Simulation summary

## Ni2AgSn(100) slab (Ama2), 8.8 Å thick
DFT-HSE06 results
workfunction: 4.64 eV